Computed values

At the optB88-vdW//rev-vdW-DF2 level, conversion of adsorbed cyclo[CCHCHCHCH] to adsorbed CHCHCHCHC on RuAl(110) terminated by both Al and Ru (remark: not checked against measurements) shows a reaction energy (each species adsorbed separately) of -0.36 eV. According to r2SCAN+rVV10//rev-vdW-DF2, scission of surface-bound Si(CH3)3(OH) into surface-bound Si(CH3)3 and OH on W(110) (remark: not checked against measurements) has a reaction energy (each species adsorbed separately) of -0.87 eV. According to optB88-vdW//rev-vdW-DF2, the reaction Ni(tmeda)Cl* → Ni(tmeda)* + Cl* on Al-terminated NiAl(100) (tmeda: tetramethylethylenediamine) (remark: this method puts whole depositions too far uphill) has a reaction energy (each species adsorbed separately) of -0.11 eV. At the optB88-vdW//rev-vdW-DF2 level, *SiH2I2 → *SiHI2 + *H on Mo5Si3(110) (Si-terminated) (remark: not checked against measurements) shows a reaction energy (each species adsorbed separately) of -0.44 eV.